First-principles data

Task: estimate the r²SCAN result for the complex formed by aluminum-site magnesium and a hydrogen interstitial in corundum (aluminum(III) oxide) (most stable configuration of each charge state) (remark: the supercell may bias an open shell's anisotropy; not checked against measurements).
Answer: slope of the formation energy with tensile biaxial strain in the (001) plane (charge +2, Fermi level at the valence band top) -98 meV/%, slope of the formation energy with tensile strain under uniaxial stress along [100] (charge +2, Fermi level at the valence band top, minimum over orientations) -51 meV/% and slope of the formation energy with tensile strain under uniaxial stress along [100] (charge +2, Fermi level at the valence band top, maximum over orientations) -23 meV/%

Task: estimate the ωB97M-V//ωB97X-D3(BJ) result for the gas-phase dissociation EtCOMe → CH3CH2CO + CH3 (parent molecule: 2-butanone) (remark: not checked against measurements).
Answer: bond dissociation energy at 0 K 3.59 eV

Task: estimate the RPBE//rev-vdW-DF2 result for CH$_{3}$CNHCH$_{3}$ on the Ni/Si-terminated (111) surface of NiSi (remark: the same calculation in rev-vdW-DF2 missed its lab check).
Answer: formation energy (against CH4(g), NH3(g) and H2(g)) 3.12 eV

Q: What does harmonic transition-state theory on RPBE//rev-vdW-DF2 give for HI_ad → H_ad + I_ad on RhSi(011) (MnP-type, Si-terminated, axes b < a < c) (remark: the saddle is mainly another motion than the bond's breaking)?
A: The log10 of the forward rate constant in s⁻¹ (200 °C) is 13.0, the log10 of the forward rate constant in s⁻¹ (300 °C) is 13.0, the log10 of the forward rate constant in s⁻¹ (400 °C) is 13.0, the log10 of the backward rate constant in s⁻¹ (300 °C, per site at unit coverages) is 3.7 and the log10 of the reaction probability per collision from the gas (300 °C) is -2.7.

Task: estimate the ωB97M-V/SMD//B3LYP-D4 result for the aqueous cleavage of the Si-N bond of Si(OH)3-NHSiH3 (a cluster model of silicon nitride) by H3PO4 (3 further explicit waters, etchant at 1 mol/L, associative path) (remark: this method missed its lab check).
Answer: Gibbs energy of the reactant complex relative to the separated reactants (25 °C) 27.4 kJ/mol, Gibbs energy of the first transition state relative to the separated reactants (Si-O forms, 25 °C) 42.7 kJ/mol, Gibbs energy of the intermediate relative to the separated reactants (adduct, 25 °C) 1.5 kJ/mol, Gibbs energy of the second transition state relative to the separated reactants (Si-N breaks, 25 °C) 17.4 kJ/mol and Gibbs energy of the product complex relative to the separated reactants (25 °C) -33.9 kJ/mol

Q: What does DD-PBE0 on HSE06 geometries give for hafnium-site gallium in monoclinic hafnium zirconate (space group Pc) (polar orthorhombic phase, Hf and Zr in alternate (001) planes, charge -2, spin 1/2, about C1 symmetry, nucleus: O with 1 Hf at 2.01 Å, 1 Zr at 2.10 Å and 1 Ga at 2.12 Å, 2.12 Å from the atom with the most spin) (remark: this charge is never the stable one)?
A: The isotropic ¹⁷O hyperfine coupling a is -56.7 MHz, the axial ¹⁷O hyperfine coupling b (A∥ = a + 2b) is -6.03 MHz, the quadrupole coupling eQVzz/h of ¹⁷O is 1.99 MHz and the net spin on the atom (in its Voronoi cell) is 0.048 electrons.

Task: estimate the rev-vdW-DF2 result for the bond-breaking step that turns adsorbed CH$_{4}$ into adsorbed CH$_{3}$ plus hydrogen adatom on Co/Si-terminated CoSi(100) (remark: not checked against measurements).
Answer: reaction energy (each species adsorbed separately) 0.16 eV

Q: What does RPBE ΔSCF on r²SCAN+rVV10 geometries give for an N atom (in C2H6N; bonded to 2 C, and to 2 Mo of the surface) of reacted Mo(NtBu)2(NMe2)2 (split into C10H24MoN3 (on Mo) and C2H6N (on Mo)) on bare Mo(110) surface (adsorbed at a surface density of 0.65 × 10¹⁴ per cm²) (remark: not checked against measurements; other products may be lower)?
A: The core-level N 1s binding-energy shift (relative to N bonded to 2 C and Mo in gaseous Mo(NtBu)2(NMe2)2, after adding the adsorbate-free surface's work function) is -0.05 eV.

Task: estimate the r²SCAN result for the metal with the most spin at an O vacancy (charge +1) in a-InGaZnO$_{4}$ cooled at a rate of 3 × 10¹² K/s (remark: not checked against measurements; a learned potential made the glass; this method's Ga and In couplings were 30 to 70% too small in two measured radicals; the isotropic part lacks core polarization; such forms are almost never the stable ones; most sites may ionize in a larger cell).
Answer: isotropic ¹¹⁵In hyperfine coupling (mean over 11 sites where that is In) 3354 MHz, isotropic ¹¹⁵In hyperfine coupling (lowest of 11 sites where that is In) 1416 MHz, isotropic ¹¹⁵In hyperfine coupling (highest of 11 sites where that is In) 6299 MHz, scatter (1σ) of the isotropic ¹¹⁵In hyperfine coupling (over 11 sites where that is In) 1417 MHz, isotropic ¹¹⁵In hyperfine coupling (mean over the 4 sites where it's bonded to 4 O) 3533 MHz and isotropic ¹¹⁵In hyperfine coupling (mean over the 6 sites where it's bonded to 5 O) 2744 MHz

Task: estimate the HSE06 result for V_O defect in amorphous In-Zn oxide, In/Zn = 1/3 (O environment 2In + 2Zn, 7-site mean, E$_{F}$ at the conduction band edge, with respect to ½O$_{2}$) (remark: a learned potential made the glass; not checked against measurements; some of its traps are shallow in r2SCAN, and may ionise in a larger cell).
Answer: formation energy (charge 0) 3.32 eV

Q: What does PBEsol on r²SCAN geometries give for B_Si at the (111) extrinsic stacking fault in cubic carborundum (space group F$\bar{4}$3m) (in the q = -1 charge state) (remark: not checked against measurements)?
A: The segregation energy (on the site nearest the fault plane, negative if bound, from the side of the polar fault on which the guest's energy is lower) is 0.107 eV and the segregation energy (on the lowest site near the fault, negative if bound, from the side of the polar fault on which the guest's energy is lower) is 0.016 eV.

Q: What does HSE06-D3(BJ)//r²SCAN+rVV10 give for the reaction Ni(hfac)* + Cl* → NiCl(hfac)(g) at the added Ni atom (originally bonded to 4 Cl) on (10$\bar{1}$4) NiCl$_{2}$ with one additional NiCl$_{2}$ unit (1.44 nm² surface cell) (remark: not checked against measurements)?
A: The desorption energy of the etch product is 1.75 eV.

Task: estimate the r²SCAN + T-matrix and Boltzmann transport result for Sn on P's site in zinc-blende InP (space group F-43m) (charge -1, no free-carrier scattering, 1e20 defects/cm³, 300 K, relaxation-time approximation) (remark: this method missed its lab check on dopants that give free carriers; the defect's scattering is probably a little low).
Answer: phonon frequency (below which 50% of the heat is carried) 1.2 THz and phonon mean free path (below which 50% of the heat is carried) 240 nm

Task: estimate the ωB97M-V/C-PCM//B3LYP-D4 result for the Si–Br cleavage reaction of SiH$_{3}$-Br with HF$_{2}$⁻ in water (plus 3 explicit H2O, etchant conc. 1 M, proceeding associatively) (remark: this method missed its lab check; no saddle was found, so a constrained structure stands in for it).
Answer: Gibbs energy of the second transition state relative to the separated reactants (Si-Br breaks, 25 °C) -35.5 kJ/mol

Task: estimate the r²SCAN+rVV10 result for a short-circuited TaN(111)/GaN(0001)/TaN(111) capacitor with a wurtzite film and N-terminated electrodes (thickness: 8 cation planes, electrodes: TaN (B1) strained to the film, model: abrupt single-domain, plane numbering: along P) (remark: not checked against measurements; an electrode reconstructed).
Answer: density of states at the Fermi level in cation plane 7 0.0026 per eV per cation and density of states at the Fermi level in cation plane 8 0.018 per eV per cation

Task: estimate the PBEsol (partly with r²SCAN force constants) + T-matrix and Boltzmann transport result for zirconium-site aluminum in monoclinic zirconium(IV) oxide (space group P2$_{1}$/c) (q = -1, defect density 1×10²⁰ cm⁻³, without phonon-carrier scattering) (remark: the same calculation in r2SCAN missed its lab check on dopants that give free carriers; the defect's scattering is probably a little low; the host's anharmonic force constants fit less well than usual).
Answer: mean phonon-defect scattering rate from the force-constant change alone (1.5 THz) 2.3 ns⁻¹, mean phonon-defect scattering rate from the force-constant change alone (2 THz) 8.6 ns⁻¹, mean phonon-defect scattering rate from the force-constant change alone (3 THz) 100 ns⁻¹, mean phonon-defect scattering rate from the force-constant change alone (4 THz) 110 ns⁻¹, mean phonon-defect scattering rate from the force-constant change alone (6 THz) 97 ns⁻¹ and mean phonon-defect scattering rate from the force-constant change alone (8 THz) 140 ns⁻¹